First-principles data

Crystal & Symmetry & System & Functional & a [Å] & Unit-cell edge length c [Å] & Density [g/cc] & Average nearest-neighbor distance ⟨dNN⟩ [Å] & Shortest Pb–neighbor distance in the first coordination shell [Å] & Longest Pb bond length in the first coordination shell [Å] \\
\hline
PbSi4CGe4 & R3m & at 4 GPa & rev-vdW-DF2 & 3.488 & 55.81 & 5.269 & 2.279 & 2.476 & 2.476 \\